Simulation summary

formula  system  theory  remark  thermochemical onset at 0 K [eV]
electron-induced breakup of a free CH2(SiH3)2 molecule into structurally rearranged SiH3CHSiH3⁺, a neutral hydrogen atom and 2 outgoing electrons  parent molecule: 1,3-disilapropane  r2SCAN-D4//ωB97X-D3(BJ)  not checked against measurements  10.41
dissociative electron ionisation of an isolated CoF3 molecule into CoF2⁺, atomic fluorine and 2 outgoing electrons  -  PBE0-D3(BJ)//ωB97X-D3(BJ)  not checked against measurements  14.02
gas-phase dissociative ionization e⁻ + GaH(OMe) → GaH + OCH3⁺ (rearranged) + 2 e⁻  -  B2GP-PLYP-D3(BJ)//ωB97X-D3(BJ)  not checked against measurements  9.59
the gas-phase ion-pair formation e⁻ + Zr(OEt)3 → Zr(OEt)2⁺ + OEt⁻ + e⁻  -  r2SCAN-D4//ωB97X-D3(BJ)  not checked against measurements  9.06
gas-phase dissociative electron attachment e⁻ + CH2FCH=CH2 → allyl⁻ + F  parent molecule: 3-fluoropropene, allyl: allyl radical  r2SCAN-D4//ωB97X-D3(BJ)  not checked against measurements  3.58
gas-phase dissociative ionization e⁻ + MoCpMe2 → MoMe2 + Cp⁺ + 2 e⁻  -  ωB97M-V//ωB97X-D3(BJ)  not checked against measurements; a ground state's spin is unsure  11.66
the gas-phase dissociative electron attachment e⁻ + TaOF → TaO⁻ + F  -  ωB97M-V//ωB97X-D3(BJ)  not checked against measurements; spin-contaminated  5.11
gas-phase ion-pair formation e⁻ + Ph → C6H4⁺ (SMILES c1ccccc#1) + H⁻ + e⁻  parent molecule: phenyl radical  ωB97M-V//ωB97X-D3(BJ)  not checked against measurements  12.23
electron-induced dipolar dissociation of gaseous SbH2(SiH3) into H⁻ and rearranged SbH(SiH3)⁺  -  r2SCAN-D4//ωB97X-D3(BJ)  not checked against measurements  10.20
gas-phase dissociative ionization e⁻ + SiMe2(SMe) → SiMe2⁺ + SMe + 2 e⁻  -  CCSD(T)//ωB97X-D3(BJ)  not checked against measurements  10.51
electron-impact cracking of Zr(NCO)4 gas to Zr(NCO)3⁺ + NCO + 2e⁻  -  PBE0-D3(BJ)//ωB97X-D3(BJ)  not checked against measurements  12.32
gas-phase ion-pair formation e⁻ + AlCl2(NEtMe) → AlCl(NEtMe)⁺ (rearranged) + Cl⁻ + e⁻  -  CCSD(T)//ωB97X-D3(BJ)  not checked against measurements  8.21
electron-impact cracking of Si(NCO)2 gas to Si(NCO)⁺ + NCO + 2e⁻  -  ωB97M-V//ωB97X-D3(BJ)  not checked against measurements  11.50
electron-attachment-induced fragmentation of vapor-phase ZrCl2(OH)2 into ZrCl(OH)2⁻ and neutral Cl  -  r2SCAN-D4//ωB97X-D3(BJ)  not checked against measurements  4.58
gas-phase dissociative electron attachment e⁻ + ZnEt2(SMe2) → ZnEt(SMe2) + C2H5⁻  -  r2SCAN-D4//ωB97X-D3(BJ)  not checked against measurements  3.04
the gas-phase dissociative ionization e⁻ + Ta(NMe2)2 → Ta(NMe2)⁺ + NMe2 + 2 e⁻  -  r2SCAN-D4//ωB97X-D3(BJ)  not checked against measurements; a ground state's spin is unsure  10.06
gas-phase electron-impact dissociative ionization Fe(OH) + e⁻ → Fe⁺ + OH + 2e⁻  -  PBE0-D3(BJ)//ωB97X-D3(BJ)  not checked against measurements; a ground state's spin is unsure  11.17
ion-pair production in the gas phase (e + MnBr(CO)2 → Mn(CO)2⁺ + Br⁻ + e)  -  ωB97M-V//ωB97X-D3(BJ)  not checked against measurements  6.80
the gas-phase dissociative ionization e⁻ + Mo(CO)(PH3) → Mo(PH3)⁺ + CO + 2 e⁻  -  r2SCAN-D4//ωB97X-D3(BJ)  not checked against measurements; a ground state's spin is unsure; the neutral has a lower form  7.35
gas-phase dissociative electron attachment e⁻ + SnMe2Cl2 → SnMe2Cl + Cl⁻  -  CCSD(T)//ωB97X-D3(BJ)  not checked against measurements  0.54
electron-induced dipolar dissociation of gaseous GeF(NH2)3 into GeF(NH2)2⁺ and NH2⁻  -  B2GP-PLYP-D3(BJ)//ωB97X-D3(BJ)  not checked against measurements  10.20
the gas-phase dissociative electron attachment e⁻ + AlMe(OMe)2 → Al(OMe)2⁻ + CH3  -  B2GP-PLYP-D3(BJ)//ωB97X-D3(BJ)  not checked against measurements  2.14
gas-phase dissociative electron attachment e⁻ + CoCl2(py) → CoCl(py)⁻ + Cl  py: pyridine  B2GP-PLYP-D3(BJ)//ωB97X-D3(BJ)  not checked against measurements; a ground state's spin is unsure  2.76
formation of the NH3⁺/HfF2⁻ ion pair in electron collisions with free HfF2(NH3) molecules  -  B2GP-PLYP-D3(BJ)//ωB97X-D3(BJ)  not checked against measurements; the spin-orbit correction may lower a closed shell slightly too much  10.14
gas-phase dissociative ionization e⁻ + GeCl3(OEt) → GeCl2(OEt) + Cl⁺ + 2 e⁻  -  ωB97M-V//ωB97X-D3(BJ)  not checked against measurements  16.86
gas-phase ion-pair formation e⁻ + SiMe3Cl → SiMe2Cl⁺ + CH3⁻ + e⁻  -  CCSD(T)//ωB97X-D3(BJ)  not checked against measurements  10.64
gas-phase dissociative electron attachment e⁻ + AlMe2(NH2) → AlMe2 + NH2⁻  -  r2SCAN-D4//ωB97X-D3(BJ)  not checked against measurements  3.90
production of NiPr2⁻ plus SiH2 by dissociative attachment of a free electron to vapor-phase SiH2(NiPr2)  -  CCSD(T)//ωB97X-D3(BJ)  not checked against measurements  2.09
gas-phase dissociative ionization e⁻ + Hthd → (CH3)3CC(O)CHC(OH)C(CH2)(CH3)2 + H⁺ + 2 e⁻  parent molecule: 2,2,6,6-tetramethyl-3,5-heptanedione (enol)  ωB97M-V//ωB97X-D3(BJ)  -  17.80
gas-phase dissociative ionization e⁻ + CuCp(thf) → CuCp + THF⁺ + 2 e⁻  thf: tetrahydrofuran  r2SCAN-D4//ωB97X-D3(BJ)  not checked against measurements  10.23
the gas-phase dissociative ionization e⁻ + Sb(CF3)Cl2 → SbCl2 + CF3⁺ + 2 e⁻  -  CCSD(T)//ωB97X-D3(BJ)  not checked against measurements  11.33
the gas-phase dissociative electron attachment e⁻ + SiF3(NMe2) → SiF2(NMe2)⁻ + F  -  r2SCAN-D4//ωB97X-D3(BJ)  not checked against measurements  5.24